First-principles data

[PBEsol] (110)-oriented tetragonal MnPd4 surface (space group I4/m, tetragonal), d_slab = 4.3 Å (remark: not the ground state): work function = 4.89 eV
[MACE-MPA-0 (machine-learned potential)] (001)-oriented cubic RhBiSe surface (space group P213, cubic), d_slab = 9.4 Å: surface energy γ = 0.67 J/m²
[PBEsol+DMFT] tetragonal Ta3W2Fe (space group P4/mmm, tetragonal), neutral iron on the tantalum site (8-fold site), supercell size: 24 atoms: largest long-lived d-shell local moment in the paramagnetic state = 0.956 μ_B, largest instantaneous d-shell magnetic moment = 2.037 μ_B
[PBEsol] orthorhombic MgZr2In5 (space group Pbam, orthorhombic): density of states N(E) averaged over approximately E_F ± 0.4 eV = 0.420 states/eV per atom
[HISS] (001)-oriented monoclinic FeCo4Ni8 surface (space group C2/m, monoclinic), d_slab = 10.1 Å (remark: doubtful: it includes the strain energy of another functional's geometry): surface energy γ = 1.31 J/m²
[TM] BaCaCdAs2 (space group Cmc21), (100) surface, 8.8 Å film (remark: doubtful: it includes the strain energy of another functional's geometry): surface energy γ = 0.91 J/m²
[HSE06] tetragonal Al3NP2 (space group P-4m2, tetragonal), tellurium at the phosphorus position (site 3 of 3), 1 out of 16 (remark: doubtful): net spin magnetization integrated over the cell = 0.250 μ_B, highest spin magnetic moment among all atomic sites = 0.004 μ_B
[HISS] rhombohedral Ti6NO (space group R-3, rhombohedral), fluorine at the oxygen position, 1 out of 4: density of states N(E) averaged over approximately E_F ± 0.4 eV = 0.316 states/eV per atom
[r2SCAN] trigonal Hf2Zr2CN3 (space group P3m1, trigonal), tin at the zirconium position (next to 6 N), 1 out of 8: length of lattice vector a = 3.184 angstrom, lattice constant c = 11.04 angstrom, average distance from the dopant site to its 6 nearest neighbors = 2.330 angstrom, relative change in volume per atom = 0.651 %
[r2SCAN] tetragonal Ca2Pt7GaSi3 (space group I-4m2, tetragonal), bismuth at the silicon position (5-fold site), 1 out of 6: energy of substitution = 2.78 eV
[HSE06] (0001)-oriented hexagonal Pd3Au3Ag surface (space group P63/m, hexagonal), d_slab = 11.7 Å: calculated bandgap = 0.00 eV
[rVV10] trigonal Mg2SeI2 (space group P-3m1, trigonal), sheet, 3L: calculated bandgap = 2.35 eV